First-principles data

Compound & Symmetry & System & Functional & Result \\
\hline
Zr2Nb(SO4)4F5 & P1 & no spin & DFT (r2SCAN) & volume 14.5 Å³ per atom \\
Mg4Hf2TaV2N9 & C2/m & - & DFT (r2SCAN) & largest atomic moment 1.28 μB; magnetisation 0.00 T; size of the spin polarisation at Fermi level 0.00 %; lead of parallel spins over the best other order -115 meV per magnetic atom \\
Ta₂ZrN₂ (101̄0) & P6₃/mmc, hexagonal & - & DFT (PBEsol) & surface energy 2.37 J/m² \\
VNb₂O₇ & Cc, monoclinic & - & r2SCAN+U+rVV10 & volume 11.3 Å³ per atom \\
Nb4Mn3Be6 & R-3m & - & DFT (r2SCAN) & calculated band gap 0.00 eV \\
SnNb₃Ti₄ & Im3̄m, cubic & - & DFT (r2SCAN) & formation energy -0.11 eV per atom \\
BeBrF & Pbcm & - & G0W0 from r2SCAN (with r2SCAN's spin-orbit coupling added) & calculated least direct gap by G0W0 with spin-orbit coupling 8.44 eV; calculated excess of the least direct gap over the band gap by G0W0 with spin-orbit coupling 0.00 eV \\
SnGe₂Sb & I4₁/a, tetragonal & - & r2SCAN+rVV10 & density 5.71 g/cm³; energy above competing phases 66 meV/atom; cohesive energy 3.54 eV/atom; states at Fermi level 0.01 per eV per atom \\
Hf2SnO2 & I4/mmm & (103) surface & DFT (r2SCAN) & surface energy 1.06 J/m² \\
SbTe3 & Im-3m & - & r2SCAN+rVV10 & formation energy 0.04 eV per atom \\
CuBi₂Rb₃S₅ & P2/c, monoclinic & - & DFT (r2SCAN) & electronic permittivity by r2SCAN 5.68 \\
CuZr₂Si & I4₁md, tetragonal & - & DFT (r2SCAN) & density 6.36 g/cm³; energy above competing phases 50 meV/atom; cohesive energy 5.59 eV/atom; states at Fermi level 0.91 per eV per atom \\
NiMnTi₂Ge₂ (120) & Pmn2₁, orthorhombic & - & r2SCAN+rVV10 & work function 4.61 eV \\
Au3GaO4 & P-1 & - & AFQMC on cohesion (against r2SCAN) & correction by AFQMC to the cohesive energy -0.07 eV per atom \\
ZrFeSi & Pnma & - & DFT (r2SCAN) & shear modulus 98 GPa; Young's modulus 241 GPa \\
VSCl (201) & C2/m, monoclinic & - & r2SCAN+rVV10 & surface energy 0.29 J/m² \\
NiFeNbAs & Cmcm, orthorhombic & - & r2SCAN+rVV10 & density 8.43 g/cm³; energy above competing phases 60 meV/atom; cohesive energy 5.32 eV/atom; states at Fermi level 0.53 per eV per atom \\
PbCa₂Te₃ & Immm, orthorhombic & light: 638, lifetime: 1, gap: HSE06, bands: semilocal & AMSET (on r2SCAN's bands) & mobility of electrons in the cell 52.3 cm²/(V s); mobility of holes in the cell 60.6 cm²/(V s) \\
Mn4NiPt3 & I4/mmm & - & DFT (r2SCAN) & density 12.72 g/cm³; energy above competing phases 12 meV/atom; cohesive energy 4.96 eV/atom; states at Fermi level 0.09 per eV per atom \\
Fe₃O₄ & Imma, orthorhombic & double counting: fixed, bands: pbesol, kelvin: 600 & PBEsol+DMFT at 600 K with a fixed double counting & magnetic ions' share of the states at the poorer edge of the gap by DMFT, taken as 0 if there is no gap or a wide band sets it 0.00 % \\
Ra2BiAlO6 & Fm-3m & - & hybrid DFT (HSE06) & calculated band gap 0.74 eV \\
VPaN₃ & Pnma, orthorhombic & - & DFT (r2SCAN) & magnetic moment 0.00 μB per atom \\
Sc4MoN4 & Cmcm & - & DFT (r2SCAN) & magnetic moment 0.00 μB per atom \\
CdNa₂OF₂ & I4/mmm, tetragonal & - & derived from G0W0 from HSE06 & widening of HSE06's gap by G0W0 1.19 eV \\